{"formula": "LiV3Fe2O8", "sg": "R3m, No. 160", "xc": "PBE+U", "net magnetic moment [μB/atom]": 0.43}
{"formula": "Fe4Co2PtNi", "sg": "Amm2, No. 38", "xc": "DFT (PBEsol)", "formation energy [eV/atom]": -0.01}